Computed values

Q: What does TASK give for SnGa2MgN4 (Pmm2, no. 25)?
A: The CBM effective mass is 0.18 m0.

Q: What does PBEsol give for WLuO4 (P2/c, no. 13) (P = 10 GPa) (remark: without LO-TO splitting)?
A: The ω_max(Γ) is 863 cm-1.

Task: estimate the rev-vdW-DF2 result for VCsSe3 (C2221, no. 20) (remark: doubtful: it includes the strain energy of another functional's geometry).
Answer: formation energy per atom -0.91 eV/atom

Q: What does r2SCAN give for ordered Hf0.75Ti0.25P (P3m1, no. 156) (P = 7.5 GPa)?
A: The mean atomic volume is 16.6 A^3/atom.

Task: estimate the SCAN+rVV10 result for Hf3Se2 (I4/mmm, no. 139).
Answer: N(E) within ~0.4 eV of E_F 0.335 states/eV per atom

Task: estimate the r2SCAN+D3(BJ)-ATM result for WVSe3Te (P3m1, no. 156).
Answer: formation energy per atom -0.60 eV/atom

Task: estimate the RS-DDH+SOC result for Cu2ScYTe4 (P2/m, no. 10).
Answer: calculated minimum direct energy gap 0.826 eV

Task: estimate the PBEsol result for AgLuBa2O4 (P4/mmm, no. 123).
Answer: CBM effective mass 1.32 m0